Simulation summary

Within RPBE on rescaled r2SCAN geometries, an extra Ar atom in amorphous Ru50Ta50 (in one cell, at the highest saddle of the easiest endless path, with nearby atoms Ta 2.51, Ta 2.60, Ru 2.66, Ta 2.80, Ru 2.93, Ta 3.19 Å away, without zero-point energy) (remark: not checked against measurements; a site's energy may be too low, if the glass itself settled; a most stable site has a host atom moved to another place, and a lower one may have been missed; for H in metallic glasses such barriers are mostly above the measured ones; a learned potential made the glass) is found to have an activation energy of diffusion of 2.74 eV.

An O atom (neighbours Zn at 1.91 Å (which has 4 O), Ga at 1.94 Å (4 O), Zn at 2.14 Å (5 O), In at 2.15 Å (6 O); 3.27 Å from the defect) at an O vacancy with two H 2.4 and 2.7 Å away (charge +1; as H2; the missing O was bonded to 1 In, 1 Ga and 1 Zn; the metals nearest to the vacant site are Ga at 2.0 Å, Zn at 2.0 Å, In at 2.9 Å, Ga at 3.1 Å and Ga at 3.2 Å) in amorphous 1:2:1 indium-gallium-zinc oxide was studied in HSE06 on r2SCAN geometries (remark: a learned potential made the glass; this form is never the stable one in HSE06), where its net s spin on the atom (in its PAW sphere) equals 0.003 electrons and its net p spin on the atom (in its PAW sphere) equals 0.037 electrons.

Interstitial H in CoSi [P213] (most stable site, H next to 3 Co and 3 Si) was studied in DFT (r2SCAN), where its vibrational energy ħω of H in the fixed host (lowest of three modes) equals 134 meV, its vibrational energy ħω of H in the fixed host (middle of three modes) equals 146 meV and its vibrational energy ħω of H in the fixed host (highest of three modes) equals 146 meV.

the gas-phase dissociative ionization e⁻ + V(O)Et3 → V(O)Et2 + C2H5⁺ + 2 e⁻ was studied in ωB97M-V//ωB97X-D3(BJ) (remark: not checked against measurements), where its thermochemical threshold energy at 0 K equals 9.92 eV.

A Mn substitutional on Ti (Mn_Ti) in anatase titanium(IV) oxide (charge +1, spin 2, about Cs symmetry, nucleus: Mn with 6 O at 1.84 to 1.94 Å, part of the defect and with the most spin) was studied in hybrid DFT (HSE06) (remark: a lower, rearranged state exists; a state with opposed spins is lower; the ground state is unsure), where its net spin on the atom (in its Voronoi cell) equals 2.842 electrons, its net s spin on the atom (in its PAW sphere) equals 0.012 electrons, its net p spin on the atom (in its PAW sphere) equals 0.024 electrons and its net d spin on the atom (in its PAW sphere) equals 2.811 electrons.

Within r2SCAN+rVV10, the etch step (*N)3SiF + HF(g) → (*N)2SiF2 + *NH (HF breaking the Si-N back bond, with a neighbouring group of the surface as the proton's relay) on non-crystalline Si₃N₄ with surface concentrations [NH₂] = 4.3 nm⁻² and [NH] = 4.3 nm⁻² (Si site with initial bond lengths Si-F 1.60 Å and Si-N 1.73, 1.76, 1.78 Å, breaking the 1.78 Å bond, 1.16 nm² cell) (remark: its edge-sharing tetrahedra may be unusually reactive; one patch of a glass that a learned potential made; one site of one small amorphous model; the surface is metastable, as it has a lower form) is found to have a length of the new Si-F bond in the product of 1.59 Å, a length of the new N-H bond in the product (shorter of two) of 1.01 Å and a length of the new N-H bond in the product (longer of two) of 1.02 Å.

A random O atom in underdense amorphous InGaZnO₄ of density 5.24 g/cm³ (undefected) was studied in r2SCAN with a full core hole (remark: such values missed their lab check; a learned potential made the glass), where its onset of the O K-edge absorption (where the cross-section reaches 0.25 Mb, with 1 eV broadening, calibrated to ZnO's measured peak, mean over 64 sites) equals 532.13 eV, its onset of the O K-edge absorption (where the cross-section reaches 0.25 Mb, with 1 eV broadening, calibrated to ZnO's measured peak, lowest of 64 sites) equals 531.37 eV, its onset of the O K-edge absorption (where the cross-section reaches 0.25 Mb, with 1 eV broadening, calibrated to ZnO's measured peak, highest of 64 sites) equals 533.25 eV, its scatter (1σ) of the onset of the O K-edge absorption (over 64 sites) equals 0.49 eV, its onset of the O K-edge absorption (where the cross-section reaches 0.25 Mb, with 1 eV broadening, calibrated to ZnO's measured peak, mean over the 6 sites where it's bonded to 2 Ga and 1 Zn) equals 532.73 eV and its onset of the O K-edge absorption (where the cross-section reaches 0.25 Mb, with 1 eV broadening, calibrated to ZnO's measured peak, mean over the 3 sites where it's bonded to 3 Ga) equals 533.04 eV.

Within r2SCAN+rVV10, the (0001) surface of GaN, three quarters of its topmost gallium atoms capped by NH₂ and the remainder by NH₃, following adsorption of 1.9 HF per square nanometer (1.05 nm² supercell) (remark: the polar slab has an unscreened field) is found to have a highest occupied level of the slab's upper half (relative to vacuum) of -4.99 eV and a lowest unoccupied level of the slab's upper half (relative to vacuum) of -1.50 eV.

Within HSE06 on r2SCAN geometries, a recoiling B atom in BN (hexagonal BN structure, bonded to 3 N, 192-atom cell at 0 K, at r2SCAN+rVV10's lattice, kicked about 3° off [-1010], 3° from pointing at a bonded neighbour, on a line that passes 0.1 Å from the N atom 1.4 Å ahead, one trajectory after a recoil of 39.1 eV) (remark: not checked against measurements) is found to have an energy stored in the relaxed damage of 9.40 eV.

A Zn atom (bonded to 3 O and 1 H; to 4 O without the defect; 1.91 Å from the defect) at an O vacancy holding one H (charge +1; as H on metal; the missing O was bonded to 2 Ga and 1 Zn; nearest metals Ga at 2.1 Å, Zn at 2.3 Å, Ga at 2.4 Å, Ga at 3.0 Å and Zn at 3.2 Å) in amorphous oxide of Ga and Zn in the atomic ratio 1:2 was studied in LAK on r2SCAN geometries (remark: such values missed their lab check; a learned potential made the glass; includes a lasting rearrangement of the glass; the sign means little, as η is near 1), where its quadrupole coupling C_Q of ⁶⁷Zn equals -34.4 MHz.

Within rev-vdW-DF2, Cu(Me-amd) adsorbed on Al/Cu-terminated η2-CuAl(001) (axes b < c < a) (Me-amd: N,N'-dimethylacetamidinate) (remark: this method missed its lab check) is found to have an adsorption energy (negative if bound) of -4.51 eV and a formation energy (against Cu(s), CH4(g), NH3(g) and H2(g)) of 3.00 eV.

Within RPBE on r2SCAN geometries, amorphous Ni₆₀Nb₄₀ with one added Nb atom (relaxed from the largest voids, site-averaged) (remark: the same calculation in r2SCAN missed its lab check; a learned potential made the glass; single hops understate the barrier to diffusion) is found to have a barrier of the easiest single hop of 1.30 eV.

Within DFT (r2SCAN), Al on Ge's site next to C on Ge's site in diamond-cubic Ge [Fd-3m] (at the measured lattice, charge -1, C3v symmetry, local vibrational mode: the 4th highest of 4) is found to have a harmonic wavenumber of 322 cm-1 and a harmonic wavenumber (¹³C in place of ¹²C at the defect's C) of 321 cm-1.

a Si dangling bond (backed by two Si and one O) with added O near the interface of HfO2 on Si(001) (distance from interface 2 0.6 Å, within Si, underside (001) face adjoining HfO₂) was studied in DFT (r2SCAN) (remark: one site in one model; the site was built around H, so may be tight; a lower structure may be missing; the passivant also bonds to other atoms; not checked against measurements), where its binding energy (positive if bound) relative to a free O atom (charge -1 before and after) equals 7.72 eV, its binding energy (positive if bound) relative to a free O atom (Fermi level at the VBM of Si) equals 6.97 eV, its binding energy (positive if bound) relative to a free O atom (Fermi level at mid-gap of Si) equals 7.35 eV and its binding energy (positive if bound) relative to a free O atom (Fermi level at the CBM of Si) equals 7.72 eV.

Zr on Al's site next to a vacancy of N in wurtzite AlN [P63mc] (charge -1, spin 1/2, about Cs symmetry, nucleus: Zr with 4 N at 2.12 to 2.86 Å, part of the defect and with the most spin) was studied in r2SCAN on HSE06 geometries (remark: hardly checked against measurements for such a metal; the orbital term is left out, and may be large; the isotropic part lacks core polarization; in a test radical the isotropic part was over 25% off the all-electron value), where its axial ⁹¹Zr hyperfine coupling b (A∥ = a + 2b) equals -29.1 MHz.

the F-43m CdTe host with phosphorus incorporated at 6.25% of the tellurium lattice positions (9.0×10²⁰ cm⁻³) (neutral dopants in a periodic supercell, lattice constants fixed at the undoped r2SCAN+rVV10 values, without SOC) was studied in TASK on r2SCAN geometries (remark: not checked against measurements), where its calculated band gap of the undoped host equals 1.981 eV.

Within hybrid DFT (HSE06), H at an interstitial site paired with a Sr substitutional on La (Hᵢ–Sr_La) in A-lanthanum sesquioxide (charge -1, spin 1/2, about Cs symmetry, nucleus: H with 6 O at 2.46 to 2.53 Å, 5 La at 2.70 to 2.79 Å and 1 Sr at 2.71 Å, part of the defect and with the most spin) (remark: this charge is never the stable one) is found to have a principal ¹H hyperfine value (smallest in size) of 1155 MHz, a principal ¹H hyperfine value (middle in size) of 1155 MHz and a principal ¹H hyperfine value (largest in size) of 1162 MHz.

Within one-shot HSE06 on r2SCAN+rVV10 orbitals and geometries, a free-standing (100) slab of tetragonal (P42/nmc) Hf₀.₅Zr₀.₅O₂ with 8 cation layers (Miller indices referred to a 3.6 × 3.6 × 5.2 Å cell, alternating Hf and Zr planes, 1 HF adsorbed per 37 Å² cell on each surface) (remark: this method missed its lab check; it may have no barrier to the lower form; sensitive to the arrangement of H; only metastable; the k-mesh can miss a band edge) is found to have an ionisation energy (from the bulk band edge, mean of both faces) of 8.34 eV.

A C atom (bonded to 3 H and N; one of 4 alike) of intact adsorbed SiMe2(NMe2)2 on bare Cu(100) slab (surface coverage 0.99 nm⁻²) was studied in r2SCAN on r2SCAN+rVV10 geometries, where its Bader charge of C (ground state) equals 0.26 e.

Within r2SCAN on r2SCAN+rVV10 geometries, an O atom (bonded to H and C; donating an H bond to O) of intact adsorbed acetylacetone (enol) on bare diamond(100), with symmetric dimers (2×1) (surface coverage 0.99 nm⁻²) (remark: at best metastable, as a reacted form is lower) is found to have a Bader charge of O (ground state) of -1.23 e, a Bader charge of O (with the core hole, counting its charge) of -0.92 e and an adsorbate's gain of Bader electrons with the core hole (which overstates the charge transfer) of 0.40.

the reaction Ir(CH2CHCHCH2)(Cp)* + H* → Ir(CH2CHCHCH2)* + CpH* on Ir(211) precovered with 5.5 H per nm² (supercell area of 1.82 nm²) was studied in optB88-vdW//rev-vdW-DF2 (remark: the same calculation in rev-vdW-DF2 missed its lab check on clean surfaces' barriers; the barrier may be far too high, as the path may not begin at the reactant's lowest pose; the barrier may be too low, as DFT didn't follow the whole path; a lower path may have been missed; DFT didn't follow the whole path; the saddle is mainly another motion than the bond's breaking), where its activation barrier from the separately adsorbed reactants equals 2.17 eV.

an extra tantalum atom in CH₂-bridged organosilicate glass (SiCOH) with a CH₂ bridge fraction of 0.25 (q = +1, ensemble mean over amorphous models, lowest-energy site in each) was studied in DFT (r2SCAN) (remark: this method missed its lab check; the glass is a bond-switching model), where its distance from Ta to its nearest atom equals 1.77 Å.

Within r2SCAN+rVV10, the band of the C-O stretch of CO bonded to Mo (the 2nd highest in wavenumber of 3 such; one mode per cell) at the reacting site after the step Mo(CO)6 → Mo(CO)5* + CO* on bare tungsten (110) substrate (1.1 nm² surface cell) (remark: the product may have lower forms) is found to have a mean length of the stretching bonds of 1.142 Å and a Cartesian force constant between the bond's two atoms (along the bond) of 105.0 eV/Å².

Cd-doped GaAlAs₂ (P-4m2, 1.4×10²¹ cm⁻³, 12.5% of Ga sites substituted) (periodically doped ordered alloy, neutral impurities, r2SCAN cell parameters from before doping, excluding SOC) was studied in HSE06 on r2SCAN geometries (remark: not checked against measurements), where its Fermi level below the valence band edge (undoped host with as many holes in rigid bands) equals 0.292 eV and its density of states at the Fermi level (undoped host with as many holes in rigid bands) equals 7.4e+21 per eV per cm³.